{"compound": "Mn5Si3-type Y5Si3 (0001)/tetragonal Mn2Au (110)", "method": "r2SCAN+rVV10", "work of separation [J/m²]": 2.35, "shortest distance across [Å]": 2.51, "contact potential [eV]": -1.12}
{"compound": "cubic SrF2 (110)/tetragonal Ba2SnO4 (001), fit 2", "method": "r2SCAN+rVV10", "work of separation [J/m²]": 0.478, "shortest distance across [Å]": 2.68, "interface dipole [eV]": 0.593}
{"compound": "Nb (110)/NaTaO3 (001) stack", "method": "r2SCAN+rVV10", "remark": "this method failed a lab check: a work of adhesion's change between two substrates", "work of separation [J/m²]": 1.91, "work of adhesion (at most twice the metal's surface energy) [J/m²]": 1.91, "contact angle [degrees]": 103}
{"compound": "Fm-3m NaBr(100) on I-42d CdGeAs2(110), fit 4", "method": "r2SCAN+rVV10", "work of separation [J/m²]": 0.251, "shortest distance across [Å]": 2.92, "interface dipole [eV]": -0.307}
{"compound": "orthorhombic CuTe (001)/rhombohedral CdCl2 (0001)", "method": "r2SCAN+rVV10", "remark": "this method failed a lab check: work of separation", "work of separation [J/m²]": 0.225}
{"compound": "Fm-3m Pd(111) on Pnnm In4Se3(010)", "method": "r2SCAN+rVV10", "remark": "this method failed a lab check: work of separation", "work of separation [J/m²]": 1.69}
{"compound": "P6/mmm VB2(10-12) on Fm-3m TiN(100)", "method": "r2SCAN+rVV10", "work of separation [J/m²]": 3.49, "shortest distance across [Å]": 1.97, "contact potential [eV]": 1.05}
{"compound": "CsCl-type PrCd (110)/cubic BAs (110)", "method": "r2SCAN+rVV10", "remark": "this method failed a lab check: work of separation", "work of separation [J/m²]": 2.01}
{"compound": "Ir(001) on BaO-ended BaZrO3(001) (cubic perovskite structure)", "method": "r2SCAN+rVV10", "remark": "this method failed a lab check: a work of adhesion's change between two substrates", "work of separation [J/m²]": 1.31, "work of adhesion (at most twice the metal's surface energy) [J/m²]": 1.31, "contact angle [degrees]": 129}
{"compound": "SiO2 (101) [P41212]/tetragonal LuPO4 (110)", "method": "r2SCAN+rVV10", "work of separation [J/m²]": 2.01, "shortest distance across [Å]": 1.69, "interface dipole [eV]": 1.94}
{"compound": "CoAl (110)/Al-terminated Ti2AlC (0001) stack", "method": "r2SCAN+rVV10", "work of separation [J/m²]": 3.52, "work of adhesion (at most twice the metal's surface energy) [J/m²]": 3.52, "contact angle [degrees]": 71.6, "spacing [Å]": 2.08}
{"compound": "Fm-3m BaO(100) on I-42d ZnCN2(110)", "method": "r2SCAN+rVV10", "work of separation [J/m²]": 0.589, "shortest distance across [Å]": 1.88, "interface dipole [eV]": -1.29}
{"compound": "P-31m SrSb2O6(11-20) on R-3m MgB9N(0001), fit 2", "method": "r2SCAN+rVV10", "work of separation [J/m²]": 3.42, "shortest distance across [Å]": 1.42, "interface dipole [eV]": -0.508}
{"compound": "Pnma TiSi(110) on Ibam Ba2ZnBi2(010)", "method": "r2SCAN+rVV10", "remark": "this method failed a lab check: work of separation", "work of separation [J/m²]": 0.936}
{"compound": "rhombohedral MoS2 (0001)/hexagonal CaP (10-10)", "method": "r2SCAN+rVV10", "work of separation [J/m²]": 0.679, "shortest distance across [Å]": 2.86, "interface dipole [eV]": 1.64}
{"compound": "P63/mmc AuSn(10-10) on Fm-3m KCl(100), fit 2", "method": "r2SCAN+rVV10", "remark": "this method failed a lab check: work of separation", "work of separation [J/m²]": 0.260}